DFT results

amorphous 1:1:4 indium-gallium-zinc oxide, O atom (bonded to 1 In and 3 Zn; 3.86 Å from the defect) at interstitial H (charge -1; as H on metal; nearest metals Zn at 1.7 Å, Zn at 1.8 Å, Zn at 2.4 Å, Zn at 2.6 Å and Zn at 2.6 Å) / r2SCAN (remark: such values missed their lab check; a learned potential made the glass; usually not the lowest form at this charge) / ¹⁷O NMR quadrupolar coupling parameter C_Q: -3.24 MHz / asymmetry parameter of the nuclear quadrupole interaction: 0.84
reaction Rh(Me-amd)* → Rh(CH3NC(CH2)NCH3)* + H* on Si-terminated MnP-type RhSi(011) (axes b < a < c), Me-amd: N,N'-dimethylacetamidinate / optB88-vdW//rev-vdW-DF2 (remark: this method puts whole depositions too far uphill) / reaction energy at infinite separation of the adsorbed species: 0.20 eV